Computed values

bare W(110) slab, reaction Mo(CO)6 → Mo(CO)5* + CO* at a full inhibitor layer of (dimethylamino)trimethylsilane (bound by SiMe3(NMe2) → SiC5H14N* + ½ H2; 2.0 per nm²), supercell area of 1.48 nm² by rev-vdW-DF2//r2SCAN+rVV10 (remark: not checked against measurements; the inhibitors move aside, over an unknown barrier) => adsorbed-product state energy with respect to the isolated reactants -3.73 eV
Cl-covered Si(001)-2×1 with rebonded SB steps, reaction SiH3(g) + Cl* → SiH3Cl(g) (abstraction by a radical) at a surface Si atom that is rebonded to a step, 4.73 nm² cell by HSE06-D3(BJ)//r2SCAN+rVV10 (remark: r2SCAN+rVV10 missed its lab check on barriers; a barrierless path may exist) => overall barrier height, largest energy difference between any state and a later, higher one, counting desorption 0.49 eV
Cu_Ta in a-Ta4N, averaged over the different sites by r2SCAN meta-GGA (remark: not checked against measurements; a learned potential made the glass) => energy of substitution with Cu and Ta chemical potentials taken from the bulk elements 1.04 eV
Se vacancy near the interface of h-BN on monolayer WSe2, 1.6 Å into monolayer WSe2 from interface 2, site bonded to 3 W by HISS (remark: one site in one model; shallow levels aren't counted) => stable charge q (EF at the ML WSe2 VBM) 0.00 e, stable charge state with the Fermi level at the conduction band minimum of monolayer WSe2 -1 e
amorphous Ga-Zn oxide (Ga:Zn = 1:5), Zn atom (bonded to 4 O; 3.85 Å from the defect) at an O vacancy (charge 0; the missing O was bonded to 1 Ga and 2 Zn; nearest metals Ga at 1.6 Å, Zn at 1.6 Å, Zn at 1.7 Å, Zn at 3.2 Å and Ga at 3.3 Å) by LAK on r2SCAN geometries (remark: such values missed their lab check; a learned potential made the glass) => ⁶⁷Zn quadrupole coupling constant (C_Q) -17.6 MHz
AlN(10-10), with one NH2 on each top Al and one H on each top N, after replacing 2.2 NH2 per nm² by Cl, cell area 0.93 nm² by r2SCAN+rVV10 (remark: from a provisional projection) => ⟨ICOHP⟩ of Cl–Al bonds, added Cl bound to 1 Al -6.71 eV, avg. Cl-Al bond order from ICOBI, added Cl on 1 Al 0.76
dipolar dissociation (DD) channel e⁻ + NbO2Cl → Cl⁻ + [NbO2]⁺ + e⁻ (gas phase) by B2GP-PLYP-D3(BJ)//ωB97X-D3(BJ) (remark: not checked against measurements) => minimum energy thermochemically required for the reaction at 0 K 8.91 eV
substitutional P at the Ti site 1.0 Å below the Si-terminated C54-TiSi2(111) surface, lattice parameters a < b < c, P moves off the lattice site on relaxation by RPBE on rescaled rev-vdW-DF2 geometries (remark: the same calculation in rev-vdW-DF2 missed its lab check on pure metals; the clean surface is partly reconstructed; metastable, as the impurity lies lower away from the site) => P-on-Ti defect formation energy E_f (chemical potentials: gas-phase PH3 − 3/2 H2 for P, elemental solid for Ti) 2.10 eV, solute segregation energy (zero at the corresponding site 4.7 Å deep, negative where this site is more stable) -1.92 eV
gas-phase dissociative ionization e⁻ + c-C4H3F5 → C4H3F4⁺ (SMILES F[C]1CC(F)C1(F)F) + F + 2 e⁻, parent molecule: 1,1,2,2,3-pentafluorocyclobutane by PBE0-D3(BJ)//ωB97X-D3(BJ) => minimum energy thermochemically required for the reaction at 0 K 13.48 eV
intact N2 molecule in the interstitial space of amorphous In–Ga–Zn oxide (In/Ga/Zn = 10/1/1), EF at the CBM, relative to N2 gas by HSE06 hybrid DFT (remark: a learned potential made the glass; not checked against measurements; without dispersion) => SD of E_f over sites next to voids (q = 0) 0.46 eV
OH-terminated α-cristobalite SiO2(101) with 4.9 single Si-OH groups per nm², band of the antisymmetric C-H stretch of CH3 bonded to C (6 modes per cell) at the reacting site after the step O-H* + Hf(NEtMe)4 → O-Hf(NEtMe)3* + HNEtMe, simulation cell of 1.6 nm² by rev-vdW-DF2 (remark: such values missed their lab check in r2SCAN+rVV10; the product may have lower forms) => harmonic vibrational frequency (intensity-weighted average) 3007 1/cm
amorphous InGaZnO4 of low density (5.53 g/cm³), O atom (neighbours Ga at 1.87 Å (which has 4 O), Ga at 1.91 Å (3 O), In at 2.12 Å (5 O); 3.0 Å from the defect) at an O vacancy (charge 0; the missing O was bonded to 1 In, 1 Ga and 1 Zn; nearest metals Ga at 1.5 Å, Zn at 1.7 Å, In at 2.1 Å, Ga at 2.8 Å and Ga at 3.3 Å) by r2SCAN meta-GGA (remark: not checked against measurements; a learned potential made the glass; with the core hole its sign may differ) => initial-state O 1s core-level binding energy shift relative to the O average in the defect-free film 0.56 eV, O 1s binding energy shift in the initial-state approximation, relative to the same atom without the defect -0.29 eV
interstitial C at the Σ9 (221)[1-10] symmetric tilt grain boundary in CsCl-type NiAl, 4.06 solute atoms per nm² by r2SCAN meta-GGA (remark: a lower structure may exist) => closest C-Ni approach 1.90 Å, closest C-Al approach 2.00 Å, Bader charge on the carbon solute -2.30 e, Δδn (normal expansion, relative to clean GB) 0.09 Å
oxygen vacancy (V_O) close to the interface between amorphous HfO2 and amorphous Al2O3, 0.9 Å into the amorphous Al2O3 from interface 1, total charge 0, reaction: the O vacancy + H2 → 2 H on its cations by HISS (remark: one path at one site in one model; not checked against measurements) => Ea (forward) 0.30 eV
In-Ga-Zn oxide (amorphous, 1:3:6 metal atomic ratio), Zn atom (bonded to 4 O; 2.59 Å from the defect) at interstitial H (charge -1; as a hydroxyl; nearest metals Ga at 2.3 Å, Zn at 2.4 Å, Zn at 2.5 Å, Zn at 2.6 Å and Zn at 2.6 Å) by HSE06 on r2SCAN geometries (remark: such values missed their lab check; a learned potential made the glass; metals trap two of the electrons, and in HSE06 such forms are almost never as stable as charge +1; includes a lasting rearrangement of the glass) => ⁶⁷Zn quadrupole coupling constant (C_Q) 21.5 MHz
a-InGaO (In:Ga = 2:1), In atom (bonded to 6 O; 2.57 Å from the defect) at interstitial H (charge -1; as a hydroxyl; nearest metals Ga at 2.4 Å, In at 2.6 Å, In at 2.6 Å, Ga at 2.8 Å and In at 2.9 Å) by LAK on r2SCAN geometries (remark: such values missed their lab check, which had only other elements; a learned potential made the glass; metals trap two of the electrons, and in HSE06 such forms are almost never as stable as charge +1) => QCC C_Q for In-115 -87 MHz
gas-phase reaction AlH2(iPr-amd) → AlH2(CH3CH(CH3)NC(CH3)NCHCH3) + CH3, iPr-amd: N,N'-diisopropylacetamidinate by a collision-limit estimate on PBE0-D3(BJ) with Lindemann falloff (remark: not checked against measurements; a structure keeps a stray imaginary mode) => log10 of the upper-bound first-order rate constant (s⁻¹) at 300 °C under 100 Pa of N2 -8.5
acid–base equilibrium [Co(NH3)4(H2O)2]³⁺ ⇌ H⁺ + [Co(NH3)4(OH)(H2O)]²⁺ in aqueous medium by PBE0-D3(BJ)/SMD//B3LYP-D4 with 12 explicit outer waters (remark: the same calculation in ωB97M-V/SMD missed its lab check; the method's mean absolute error on like measurements is 2.2 log units) => pK_a at 25 °C 3.4
Ni(111): cyclo[CH2CH2CH2CH2CH2]* → cyclo[CH2CH2CH2CH2CH]* + H* by RPBE//rev-vdW-DF2 (remark: not checked against measurements) => reaction energy relative to isolated adsorbed species, without coadsorbate interactions 0.77 eV
adsorption system of ZrBr4 on hydroxylated Al2O3(0001) (α phase), 15.3 bridging OH nm^-2, molecular adsorption, coverage 0.73 nm⁻² by r2SCAN+rVV10 (remark: not checked against measurements) => adsorption energy (negative if bound) -2.75 eV
the reaction CH3CHC* + O* → CH2CHC* + OH* on Co(0001) by rev-vdW-DF2 (remark: this method missed its lab check) => activation energy relative to the separately adsorbed reactants 1.03 eV
reaction MoCp2(NH)* + H* → MoCp(NH)* + CpH* on Mo/N-terminated β-Mo2N(001) by r2SCAN+rVV10//rev-vdW-DF2 (remark: this method puts whole depositions too far uphill; the program warned about an electronic state) => reaction energy relative to isolated adsorbed species, without coadsorbate interactions -1.16 eV
surface step H2O* + I* ⟶ HI* + OH* on CoSi2(111) terminated by Si by harmonic transition-state theory on optB88-vdW//rev-vdW-DF2 (remark: the same calculation in rev-vdW-DF2 missed its lab check on barriers; no saddle, and the path may rise further) => log10 of the forward reaction rate per site in s⁻¹ at unit coverages and 200 °C 7.8, log10 of the forward reaction rate per site in s⁻¹ at unit coverages and 300 °C 8.5, log10 of the forward reaction rate per site in s⁻¹ at unit coverages and 400 °C 9.0, base-10 logarithm of the per-site reverse rate constant in s⁻¹ at 300 °C and unit coverages 12.2
P42/nmc tetragonal ZrO2 containing 6.25% tin on the metal sites, σ = 0, single SQS configuration, Zr30Sn2O64 by HSE06 hybrid DFT (remark: not checked against measurements) => computed band gap (counting any defect levels) 5.79 eV
LuPPt (space group P-6m2), r2SCAN-relaxed structure by HSE06 + Boltzmann transport with a constant relaxation time (remark: the same calculation in r2SCAN missed its lab check on Hall coefficients for a constant mean free path; the lattice has imaginary phonons at 295 K in one or more functionals; a component's sign depends on the scattering that is assumed) => ordinary Hall effect (OHE) coefficient in a weak a-axis magnetic field at 295 K (negative for electrons) 0.136 ×10⁻¹⁰ m³/C, normal Hall coefficient at 295 K in a weak magnetic field parallel to c (negative for n-type conduction) 13.8 ×10⁻¹⁰ m³/C, low-field ordinary Hall constant at 295 K, averaged over field directions (positive if hole-like) 4.70 ×10⁻¹⁰ m³/C
ferroelectric orthorhombic hafnia, pair made of a N-on-O substitution and a Ti-on-Hf substitution, lowest-energy configuration for each charge state by HSE06 hybrid DFT (remark: not checked against measurements) => (+1/+3) level relative to the valence band maximum 1.97 eV, pressure coefficient of the (+3/+1) charge transition level with respect to the valence band edge -8 meV/GPa, pressure coefficient of the (+3/+1) transition level relative to the conduction band, as depth below the CBM 17 meV/GPa
gas-phase reaction VCl3(OH) → VCl3 + OH by a collision-limit estimate on r2SCAN-D4//PBE0-D3(BJ) (remark: not checked against measurements) => common logarithm of an upper bound on the high-pressure-limit rate constant in s⁻¹ at 200 °C -24.2, common logarithm of an upper bound on the high-pressure-limit rate constant in s⁻¹ at 300 °C -17.0, common logarithm of an upper bound on the high-pressure-limit rate constant in s⁻¹ at 400 °C -11.9
TiN(111) with a full monolayer of O at the next-layer N lattice sites and 1/3 ML H bonded to O, tricarbonyl(trimethylenemethane)ruthenium adsorbed on a full inhibitor layer of trimethoxy(propyl)silane (bound by Si(nPr)(OMe)3 + H* → SiC5H13O2* + CH4O; 1.8 per nm²), lateral cell area 1.62 nm², under 10 Pa of gas by transition-state theory on optB88-vdW//r2SCAN+rVV10 (remark: not checked against measurements; with estimated vibrations) => lg θeq for molecular adsorption at 250 °C, with no reactions considered -7.0
In-Ga-Zn oxide (amorphous, 2:1:2 metal atomic ratio), In atom (bonded to 5 O; to 6 O without the defect; 2.40 Å from the defect) at an O vacancy (charge 0; the missing O was bonded to 3 In and 1 Ga; nearest metals Ga at 1.8 Å, In at 2.0 Å, In at 2.4 Å, In at 2.5 Å and Ga at 3.5 Å) by r2SCAN meta-GGA (remark: such values missed their lab check, which had only other elements; a learned potential made the glass) => QCC C_Q for In-115 -196 MHz, EFG asymmetry parameter η 0.33
sulfur on Si sites in the tetragonal MoSi2(110) / Ti-terminated TiN(111) coincidence interface, substituting at the most open Si lattice site, areal density one solute per 0.71 nm², 4:9 cell matching, rotation angle 0.1°, TiN in-plane strains of 0.9% and 0.6% by r2SCAN meta-GGA (remark: not checked against measurements; an idealized interface, with no sites tried inside the TiN) => ΔE_seg from a substitutional site in bulk MoSi2 (negative = attractive) -0.74 eV
reaction WBr5* + Si* → WBr4* + SiBr* on Si-terminated tetragonal WSi2(112) by rev-vdW-DF2 (remark: further bonds break past the saddle) => W–Br distance in the transition state, breaking bond 3.26 Å, length of the forming Br-Si bond in the transition state 2.42 Å, modulus of the imaginary harmonic frequency of the transition structure on a rigid slab 90 1/cm, Q_ads^TS (Bader, net) -1.10 e, ZPE correction to the forward barrier 0.00 eV
hydroxylated (0001) slab of hexagonal La2O3 bearing 10.0 OH per square nanometer of surface, reaction O-Hf(NMe2)3* + H2O → O-Hf(NMe2)2(OH)* + HNMe2 (co-reactant's ligand exchange; following O-H* + Hf(NMe2)4 → O-Hf(NMe2)3* + HNMe2; the grafted Hf is bonded to one O and two OH of the surface), surface supercell of 1.20 nm² by r2SCAN+rVV10 => zero-point vibrational contribution to ΔE_ads in the pre-reaction state 0.08 eV, ZPE correction to the reaction energy, separated reactants → separated products 0.08 eV